Calculations on ordered Mg0.5Zn0.5O [R3m] with LDA yield a heat of formation of -2.4 eV per atom. With PBE, we obtain for TaMo [P4/nmm] (remark: doubtful: it includes the strain energy of another functional's geometry) a heat of formation of -0.1 eV per atom. With r2SCAN, we obtain for NaLi5S3 [Imm2] (remark: doubtful: it includes the strain energy of another functional's geometry) a heat of formation of -1.4 eV per atom. With LAK, we obtain for KLaTe2 [R-3m] a heat of formation of -1.7 eV per atom. Calculations on HfTaNbN3 [I4mm] with MACE-MPA-0 (machine-learned potential) yield a heat of formation of -1.3 eV per atom. Calculations on VCoSi [F-43m] with LDA yield a heat of formation of -0.7 eV per atom. Calculations on TaGa3 [I4/mmm] with r2SCAN yield a heat of formation of -0.2 eV per atom. With MACE-MPA-0 (machine-learned potential), we obtain for Heusler ScNi2Sn a heat of formation of -0.6 eV per atom.